TlHBr2 [I4/mcm]
functional: MACE-MPA-0 (machine-learned potential)
heat of formation: -0.73 eV per atom

BaCuO6I [P-31c]
functional: WC
remark: doubtful: it includes the strain energy of another functional's geometry
heat of formation: -1.02 eV per atom